DFT results

Rh(CO)4* → Rh(CO)3* + CO* on Rh(111) precovered with 4.0 O atoms/nm², simulation cell of 1.01 nm² in the surface plane / harmonic transition-state theory on optB88-vdW//rev-vdW-DF2 (remark: the same calculation in rev-vdW-DF2 missed its lab check on clean surfaces' barriers; the layer rearranges into a higher form than its reference, and a lower one may exist; the search may have missed a lower arrangement of the layer) / log₁₀(k_−1/s⁻¹), reverse step, per site with θ = 1 for each reacting adsorbate, T = 300 °C: 8.2
elementary step N2* → 2N* on Mo(110) with an O precoverage of 10.7 × 10¹⁴ atoms/cm², simulation cell of 1.12 nm² in the surface plane / harmonic transition-state theory on r2SCAN+rVV10//rev-vdW-DF2 (remark: the same calculation in rev-vdW-DF2 missed its lab check on clean surfaces' barriers; the layer rearranges into a higher form than its reference, and a lower one may exist; the layer has a lower arrangement that the search missed; the barrier may be far too high, as the path may not begin at the reactant's lowest pose) / log₁₀(k_−1/s⁻¹), reverse step, per site with θ = 1 for each reacting adsorbate, T = 300 °C: -21.3
*SiCl3F → *SiCl3 + *F on t-WSi2(112) (tetragonal phase, Si-terminated) / harmonic transition-state theory on RPBE//rev-vdW-DF2 (remark: a lower path, on which other bonds change too, may exist; only an estimate, as no saddle converged) / log₁₀(k_−1/s⁻¹), reverse step, per site with θ = 1 for each reacting adsorbate, T = 300 °C: -8.3 / log10 of the reaction probability per gas-surface collision at 300 °C: -16.0
dissociation of adsorbed O3 into adsorbed O2 and O on Ru(0001) with 1.3 preadsorbed Cp ligands per nm², simulation cell of 1.59 nm² in the surface plane / harmonic transition-state theory on r2SCAN+rVV10//rev-vdW-DF2 (remark: the same calculation in rev-vdW-DF2 missed its lab check on clean surfaces' barriers; an adsorbed state may be short-lived; it may split as it lands; no saddle, as the path falls straight to the products; may be too fast, as any rise to the separated fragments isn't counted; a reactant or product has no intact minimum; further bonds break past the saddle) / log₁₀(k_−1/s⁻¹), reverse step, per site with θ = 1 for each reacting adsorbate, T = 300 °C: -16.3
the reaction SiI3N(C(CH3)(NCH(CH3)2))(CH(CH3)2)* → iPr-amd* + SiI3* on Co/Si-terminated CoSi(100), iPr-amd: N,N'-diisopropylacetamidinate / harmonic transition-state theory on r2SCAN+rVV10//rev-vdW-DF2 (remark: the same calculation in rev-vdW-DF2 missed its lab check on barriers; only an estimate, as no saddle converged; the slab's lower magnetic state isn't used) / log₁₀(k_−1/s⁻¹), reverse step, per site with θ = 1 for each reacting adsorbate, T = 300 °C: -18.4 / log10 of the reaction probability per gas-surface collision at 300 °C: -0.1
dissociation of BHN(C(CH3)(NCH3))(CH3)* into BN(C(CH3)(NCH3))(CH3)* and H* on Co(0001) / harmonic transition-state theory on RPBE//rev-vdW-DF2 / log₁₀(k_−1/s⁻¹), reverse step, per site with θ = 1 for each reacting adsorbate, T = 300 °C: 2.3
bond-breaking step that turns adsorbed SiH2CH2CHCH2 into adsorbed SiHCH2CHCH2 plus hydrogen adatom on Ni/Si-terminated NiSi(111) / harmonic transition-state theory on RPBE//rev-vdW-DF2 (remark: the surface itself rearranges; the barrier may be too low, as DFT didn't follow the whole path) / log₁₀(k_−1/s⁻¹), reverse step, per site with θ = 1 for each reacting adsorbate, T = 300 °C: 3.7
bond-breaking step that turns adsorbed AlH(CH3)F into adsorbed Al(CH3)F plus hydrogen adatom on Al/Ir-terminated IrAl(110) / harmonic transition-state theory on r2SCAN+rVV10//rev-vdW-DF2 (remark: the same calculation in rev-vdW-DF2 missed its lab check on barriers; no saddle was found on the path) / log₁₀(k_−1/s⁻¹), reverse step, per site with θ = 1 for each reacting adsorbate, T = 300 °C: 12.0 / log10 of the reaction probability per gas-surface collision at 300 °C: 0.0